Calculated properties

| Compound | Symmetry | Theory | Remark | Result | expt. |
|---|---|---|---|---|---|
| beta-strontium bromide | Fm3̄m | DD-r2SCANH with spin-orbit coupling | - | DD-r²SCANH direct–fundamental gap difference Eg,dir − Eg 0.21 eV | - |
| PdTe₃Se₂ | P3̄m1 | r2SCAN+rVV10 | - | ΔHf -0.17 eV atom⁻¹ | - |
| TaAs₂ (tantalum diarsenide) | C2/m | vdW-DF3-opt2 | - | ΔHf -0.48 eV atom⁻¹ | - |
| RhAuBi₂ | P3̄m1 | r2SCAN | - | 300 K resistivity of 8-nm-wide square nanowires calculated with the r²SCAN functional 28.0 μΩ cm | - |
| Y₂(CO₃)₂(SO₄) | P2₁2₁2 | r2SCAN, static, by perturbation theory | - | largest zero-frequency second-harmonic coefficient d for co-polarized fields 1.01 pm/V; static powder d_eff 0.74 pm/V | - |
| Ga2IBr | Amm2 | r2SCAN+D4 | - | abs(Ev↑ − Ev↓) 0.00 eV | - |
| NaSn₂F₅ | I4/mmm | r2SCAN+rVV10 | - | mass density 4.76 g/cm³; E_hull (compound itself excluded from the hull) 35 meV/atom; cohesive energy (E_coh) 4.14 eV atom⁻¹ | NaSn2F5 (tetragonal): density = 4.24 g/cm³ (293 K) |
| HfNF | Pbcm | HSE06 | - | volume per atom 12.6 A^3/atom | - |
| CsTiI₃ | I4/mcm | r2SCAN+rVV10 | - | ΔHf -1.23 eV atom⁻¹ | - |
| Na₂Sm₃O(BO₃)₃ | Cm | r2SCAN | without LO-TO splitting | highest optical phonon frequency at Γ 1396 cm⁻¹ | - |
| Hg3O2Cl2 | I213 | r2SCAN | - | mass density 7.12 g/cm³; E_hull (compound itself excluded from the hull) 88 meV/atom; cohesive energy (E_coh) 1.88 eV atom⁻¹ | Hg3O2Cl2 (monoclinic, P21/c): density = 8.53 g/cm³ (black form) |
| HgGa3 | R-3m | PBEsol | - | ΔHf 0.04 eV atom⁻¹ | - |
| tetradymite-type Sb₂Te₂Se | - | r2SCAN+D4 | - | ΔHf -0.19 eV atom⁻¹ | - |
| Tl2Bi2SnO6 | P-3 | r2SCAN+rVV10 | - | low-frequency dielectric constant 22.1 | - |
| LiAlSn₂As₄ | I4̄ | r2SCAN+rVV10 with independent particles and HSE06's gap | - | ε∞ (IPA) 10.29; difference in optical absorption threshold between polarizations 0.06 eV; α at λ = 589 nm 7.03 per μm | - |
| Zn2NBr | Pna21 | r2SCAN+rVV10 | - | wavenumber of the lowest optical phonon at the Γ point 27 cm⁻¹; top of the phonon spectrum at Γ with the LO–TO correction applied 749 cm⁻¹; average frequency ω_avg of the polar lattice vibrations 76 cm⁻¹ | - |